Simulation summary

Formula & Symmetry & Case & Theory & Remark & Net moment [μB/atom] \\
\hline
(110)-oriented CoCuAl$_2$ surface & No. 123 & 10.1 Å film & DFT (LDA) & - & 0.00 \\
(100)-oriented Mn$_2$Sb surface & No. 129 & 7.7 Å film & DFT-PBEsol & not the ground state & 1.90 \\
(111)-oriented Cu3Au-type MnPt$_3$ surface & - & 6.7 Å film & revPBE & - & 1.13 \\
(110)-oriented Co$_2$GaSn surface & No. 123 & 8.6 Å film & DFT-PBE & - & 0.28 \\
LiMnAs & P4/nmm & (100) surface, 9.6 Å film & DFT-PBEsol & not the ground state & 0.73 \\
rhombohedral CrBr$_3$ & - & 2D sheet, 2 layers & DFT (LDA) & - & 0.75 \\
CoFe & - & (010) film, about 12 Å thick ({110} on the underlying cubic axes) & WC & - & 2.17 \\
(001)-oriented VCr$_2$O$_6$ surface & No. 136 & 8.6 Å film & rSCAN & - & 0.56 \\